Simulation summary

Calculations on C on Si's site next to Te on Si's site in diamond cubic Si (space group Fd-3m) (charge +1, spin 1/2, about C3v symmetry, nucleus: Si with 4 Si at 2.36 Å, 9.24 Å from the atom with the most spin, mean of 3 alike) with HSE (remark: sensitive to the k-mesh; the isotropic part lacks core polarization) yield an isotropic HFCC of ²⁹Si of -4.56 MHz and a silicon-29 dipolar hyperfine coupling constant (A∥ − A_iso)/2 of -0.26 MHz.